RPBE run on Ni₄TaTi [F4̄3m, cubic], neutral Ti vacancy defect, 24-atom cell, from the pure elements (remark: doubtful: it includes the strain energy of another functional's geometry) finished: defect formation enthalpy ΔHf = 1.77 eV
PET-MAD-S 1.6+D3(BJ) (machine-learned potential) run on zinc blende GaP [F4̄3m, cubic] finished: speed of sound (longitudinal, polycrystalline) = 5.941 km/s, vt (polycrystal) = 3.466 km/s, Debye temperature from elastic constants = 422.2 K [experiment: longitudinal speed of sound = 6.32 km/s (298 K), transverse speed of sound = 3.75 km/s, Debye temperature = 446 K (300 K)]
rev-vdW-DF2 run on Ge₂InSbTe₅ [P3m1, trigonal], Bi dopant on a Te site (site 2 of 5), 5% Bi finished: average DOS within approximately ±0.4 eV of the Fermi level = 0.346 states/eV per atom
DFT (PBE) run on PdCoFe₂ [P4/mmm, tetragonal] finished: lowest Γ-point phonon frequency excluding acoustic modes (imaginary reported as negative) = 113.0 cm^-1
PBE+D3(BJ) run on Ga₂AlIn₃Se₆ [Cm, monoclinic] finished: volume per atom = 24.2 A^3/atom
MACE-MPA-0 (machine-learned potential) run on Zn₂CdMgO₄ [Cm, monoclinic], (010) surface, 8.3 Å film finished: γ_surf = 0.86 J/m²
DFT (PBEsol) run on AlInAsSb [R3m, rhombohedral], neutral interstitial H atom, 28-atom cell finished: max. displacement of host atoms = 0.336 angstrom
DFT (PBE) run on Al₂In₃PAs₄ [R3m, rhombohedral], (112̄0) surface, 4.2 Å film finished: electron affinity (EA) = 3.59 eV
DFT (PBE) run on HfTiO4 [P21/m], (010) surface, 5.5 Å film finished: mean nearest-neighbour distance = 1.869 angstrom, film thickness (nucleus to nucleus) = 4.814 angstrom, shortest interatomic contact = 1.791 angstrom
r2SCAN meta-GGA run on Ga₄In₂P₂SbAs₃ [P1, triclinic] finished: mean bond length at the Sb site for 4-fold coordination = 2.656 angstrom
PET-OMAD-S (machine-learned potential) run on Al₆YLa [P6̄m2, hexagonal], neutral La vacancy defect, 48-atom cell, from the pure elements finished: defect formation enthalpy ΔHf = 2.51 eV
DFT (PBEsol) run on Pb₃C₂Ge [P3m1, trigonal], (112̄0) surface, 5.9 Å film finished: average DOS within approximately ±0.2 eV of the Fermi level = 0.227 states/eV per atom
PBE+D3 run on Al₂AsBi [P3m1, trigonal], (112̄0) surface, 6.4 Å film finished: electron affinity (EA) = 4.39 eV
WC run on AlGaSb₂ [Pm, monoclinic], neutral Al vacancy defect (site 1 of 3), 24-atom cell, from the pure elements (remark: doubtful: it includes the strain energy of another functional's geometry) finished: defect formation enthalpy ΔHf = 2.01 eV
DFT (PBEsol) run on Li3Ga2 [R-3m], neutral Ga-on-Li antisite (next to 7 Ga and 7 Li), 35-atom cell finished: average DOS within approximately ±0.4 eV of the Fermi level = 0.197 states/eV per atom
DFT (PBEsol) run on MoVTiHfO₈ [P2, monoclinic] finished: volume per atom = 12.1 A^3/atom